Calculated properties

[PBEsol + Boltzmann transport with a constant relaxation time] TiAs in P63/mmc, r2SCAN structure (remark: the same calculation in r2SCAN missed its lab check on Hall coefficients for a constant mean free path): ordinary low-field Hall coefficient RH for B ∥ a at 295 K (negative for electrons) = -1.15 ×10⁻¹⁰ m³/C, low-field ordinary RH (295 K, H ∥ c) = -2.92 ×10⁻¹⁰ m³/C, orientation-averaged normal Hall coefficient at 295 K (low field, negative for n-type conduction) = -1.74 ×10⁻¹⁰ m³/C
[PBEsol + Boltzmann transport with a constant mean free path] PtCd in P4/mmm, r2SCAN structure (remark: the same calculation in r2SCAN missed its lab check; the mean Hall coefficient's sign depends on the scattering that is assumed): ordinary low-field Hall coefficient RH for B ∥ a at 295 K (negative for electrons) = -0.401 ×10⁻¹⁰ m³/C, low-field ordinary RH (295 K, H ∥ c) = 4.03 ×10⁻¹⁰ m³/C, orientation-averaged normal Hall coefficient at 295 K (low field, negative for n-type conduction) = 1.07 ×10⁻¹⁰ m³/C
[r2SCAN+SOC + Boltzmann transport with a constant relaxation time] marcasite-type CoAs2, r²SCAN geometry, c < a < b setting (remark: the same calculation in r2SCAN missed its lab check on Hall coefficients for a constant mean free path; a component's sign depends on the scattering that is assumed; so anisotropic that a polycrystal's value can lie far from the mean): ordinary low-field Hall coefficient RH for B ∥ a at 295 K (negative for electrons) = -1.92 ×10⁻¹⁰ m³/C, 295 K ordinary Hall coeff. (low field, B along b, − for electrons, + for holes) = -1.93 ×10⁻¹⁰ m³/C, low-field ordinary RH (295 K, H ∥ c) = -4.30 ×10⁻¹⁰ m³/C, orientation-averaged normal Hall coefficient at 295 K (low field, negative for n-type conduction) = -2.72 ×10⁻¹⁰ m³/C
[PBEsol + Boltzmann transport with a constant relaxation time] YPb3 in Pm-3m, r2SCAN structure (remark: the same calculation in r2SCAN missed its lab check on Hall coefficients for a constant mean free path): low-field Hall coefficient R0 at T = 295 K = 0.877 ×10⁻¹⁰ m³/C
[LAK + Boltzmann transport with a constant relaxation time] Nb4KO6 in #123, r2SCAN-relaxed structure (remark: the same calculation in r2SCAN missed its lab check on Hall coefficients for a constant mean free path): ordinary low-field Hall coefficient RH for B ∥ a at 295 K (negative for electrons) = 1.03 ×10⁻¹⁰ m³/C, low-field ordinary RH (295 K, H ∥ c) = 4.05 ×10⁻¹⁰ m³/C, orientation-averaged normal Hall coefficient at 295 K (low field, negative for n-type conduction) = 2.04 ×10⁻¹⁰ m³/C
[LAK + Boltzmann transport with a constant relaxation time] Pt5TlSi in P4/mmm, r2SCAN structure (remark: the same calculation in r2SCAN missed its lab check on Hall coefficients for a constant mean free path): ordinary low-field Hall coefficient RH for B ∥ a at 295 K (negative for electrons) = 4.81 ×10⁻¹⁰ m³/C, low-field ordinary RH (295 K, H ∥ c) = 2.06 ×10⁻¹⁰ m³/C, orientation-averaged normal Hall coefficient at 295 K (low field, negative for n-type conduction) = 3.89 ×10⁻¹⁰ m³/C
[r2SCAN+SOC + Boltzmann transport with a constant relaxation time] IrGe4 in #152, r2SCAN-relaxed structure (remark: the same calculation in r2SCAN missed its lab check on Hall coefficients for a constant mean free path; so anisotropic that a polycrystal's value can lie far from the mean): ordinary low-field Hall coefficient RH for B ∥ a at 295 K (negative for electrons) = 9.81 ×10⁻¹⁰ m³/C, low-field ordinary RH (295 K, H ∥ c) = 43.0 ×10⁻¹⁰ m³/C, orientation-averaged normal Hall coefficient at 295 K (low field, negative for n-type conduction) = 20.9 ×10⁻¹⁰ m³/C
[r2SCAN + Boltzmann transport with a constant mean free path] Pb3CdZr5 in #193, r2SCAN-relaxed structure (remark: this method missed its lab check; so anisotropic that a polycrystal's value can lie far from the mean): ordinary low-field Hall coefficient RH for B ∥ a at 295 K (negative for electrons) = -5.07 ×10⁻¹⁰ m³/C, low-field ordinary RH (295 K, H ∥ c) = 16.1 ×10⁻¹⁰ m³/C, orientation-averaged normal Hall coefficient at 295 K (low field, negative for n-type conduction) = 1.98 ×10⁻¹⁰ m³/C